Simulation summary

Calculations on the (Au(Si)–Hᵢ) defect complex in Si (charge +1, spin 1/2, about C1 symmetry, nucleus: Si with 4 Si at 2.35 to 2.36 Å, 3.78 Å from the atom with the most spin) with hybrid DFT (HSE06) yield a net spin on the atom (in its Voronoi cell) of 0.029 electrons, a net s spin on the atom (in its PAW sphere) of 0.002 electrons, a net p spin on the atom (in its PAW sphere) of 0.012 electrons and a net d spin on the atom (in its PAW sphere) of 0.001 electrons.
Calculations on the (P(Si)–V(C)) defect complex in 4H-SiC (4H polytype, charge 0, spin 1/2, on the quasi-cubic site of C and the quasi-cubic site of Si, about Cs symmetry, nucleus: Si with 3 C at 1.89 Å, with the most spin) with PBEsol on HSE06 geometries yield a net spin on the atom (in its Voronoi cell) of 0.338 electrons.